First-principles data

one-shot HSE06 on r²SCAN+rVV10 orbitals and geometries gives a free-standing (100) slab of antipolar orthorhombic (Pbca) HfO₂ with 3 cation layers (indexed on a 10.0 × 5.2 × 5.0 Å cell, bare) (remark: this method missed its lab check; it may have no barrier to the lower form; only metastable; the k-mesh can miss a band edge) an IE from the bulk valence band edge (higher-E_vac face) of 8.85 eV and an ionisation energy from the bulk band edge (face with the lower vacuum level) of 8.61 eV. r²SCAN+rVV10 predicts that an unsupported 8-cation-layer (101) slab cleaved from ferroelectric o-ZrO₂ (Pca21) (polar axis c, 1×2 cell, with 1 × (OH⁻ added on the positive face and H⁺ added on the negative face) per 74 Å² cell) (remark: the same calculation in HSE06 missed its lab check; sensitive to the arrangement of H; the k-mesh can miss a band edge) has a depth of the bulk valence band maximum below the vacuum level of the positive polar face of 6.10 eV and a bulk-referenced ionization potential of the negatively polarized surface of 6.93 eV. r²SCAN+rVV10 predicts that a free-standing (011) film of 8 cation layers cut from monoclinic (P21/c) Hf0.5Zr0.5O2 (Hf and Zr in alternate planes, 2×1 cell, bare) (remark: the same calculation in HSE06 missed its lab check; the k-mesh can miss a band edge) has an IP (bulk VBM, average of both sides) of 6.31 eV.